Ga4TeSe2S (space group P3m1) (+1% uniaxial strain along [11-20]) was studied in PBE+D3(BJ), where its hole mass (harmonic mean over directions) equals 0.262 m_e, its energy relative to the unstrained cell equals 0.567 meV/atom and its uniaxial stress, positive in tension equals 0.786 GPa.
ZrSiC2 (space group P6_3mc) (-3% equibiaxial strain in (0001)) was studied in revPBE, where its hole mass (harmonic mean over directions) equals 0.559 m_e.
In2AlP3 (space group P3m1) (uniaxial strain ε = +1.6% along [0001]) was studied in PBE, where its hole mass (harmonic mean over directions) equals 0.193 m_e, its energy relative to the unstrained cell equals 2.121 meV/atom and its uniaxial stress, positive in tension equals 1.862 GPa.
Within mBJ, NaYZr2O6 (space group Fm-3m) (remark: doubtful) is found to have a hole mass (harmonic mean over directions) of 1.562 m_e.
ordered Al0.5In0.5GaO3 (space group P-3m1) was studied in PBEsol, where its hole mass (harmonic mean over directions) equals 1.621 m_e.
SrAl2B2O7 (space group R32) was studied in PBE+D3(BJ) (remark: doubtful), where its hole mass (harmonic mean over directions) equals 4.775 m_e.
PbSnP2 (space group R3m) was studied in LDA (remark: doubtful: the gap is so narrow that the bands may be inverted), where its hole mass (harmonic mean over directions) equals 0.373 m_e.
Y2Cl3 (space group C2/m) (+3.6% equibiaxial strain in (001)) was studied in PBE (remark: doubtful), where its hole mass (harmonic mean over directions) equals 2.657 m_e.
LuTaO4 (space group P2/c) was studied in PBE (remark: doubtful), where its hole mass (harmonic mean over directions) equals 2.109 m_e.
Within PBE, Ta2O5 (space group C2/m) (+1% biaxial strain in the (100) plane) is found to have a hole mass (harmonic mean over directions) of 1.316 m_e, an energy relative to the unstrained cell of 1.259 meV/atom and a mean in-plane stress, positive in tension of 1.261 GPa.
ordered Cd0.5Zn0.5Se (space group P3m1) (uniaxial strain ε = +0.5% along [0001]) was studied in PBE+D3(BJ), where its hole mass (harmonic mean over directions) equals 0.203 m_e, its energy relative to the unstrained cell equals 0.173 meV/atom and its uniaxial stress, positive in tension equals 0.434 GPa.
InGa3Se4 (space group P3m1) was studied in PBEsol+D3(BJ), where its hole mass (harmonic mean over directions) equals 0.151 m_e.
Within PBE, ordered LiGa0.5Al0.5O2 (space group C2/m) (-1% equibiaxial strain in (001)) is found to have a hole mass (harmonic mean over directions) of 1.157 m_e, an energy relative to the unstrained cell of 1.619 meV/atom and a mean in-plane stress, positive in tension of -2.680 GPa.
Within PBE, ordered Ga0.375Al0.625N (space group Cm) is found to have a hole mass (harmonic mean over directions) of 0.634 m_e.
La2Zr2O7 pyrochlore (uniaxial strain ε = -1.6% along [001]) was studied in SCAN, where its hole mass (harmonic mean over directions) equals 0.834 m_e.
Within PBE, ordered Ge0.5Sn0.5O2 (space group P6_3) is found to have a hole mass (harmonic mean over directions) of 3.027 m_e.